Compound	Symmetry	Case	Method	Activation energy for sodium migration by the vacancy mechanism along the most favourable path, from a machine-learned interatomic potential [eV]
Cl4 Mg1 Na2	Pbam, no. 55	ion: Na, by: vacancy, directions: 1	a learned potential (on structures that it relaxed and DFT didn't)	0.19